Computed values

Within r2SCAN on HSE06 geometries, Ir on Sn's site in rutile SnO2 (P42/mnm) (charge +2, spin 1/2, about D2h symmetry, nucleus: Sn with 6 O at 2.05 to 2.12 Å, 3.22 Å from the atom with the most spin, mean of 2 alike) (remark: the isotropic part lacks core polarization) is found to have a ¹¹⁹Sn isotropic hyperfine parameter of 107 MHz and a ¹¹⁹Sn dipolar hyperfine coupling T (A∥ = a_iso + 2T) of -1.22 MHz.